Simulation summary

According to r2SCAN meta-GGA, Br bound to the Mo vacancy in trimolybdenum silicide (Mo3Si) in Pm-3n (Br next to 6 Mo and 3 Si) has a closest Br-Mo contact of 2.46 Å, a closest Br-Si contact of 2.56 Å and an off-centre distance of bromine from the closest ideal molybdenum site (vacated) of 0.60 Å.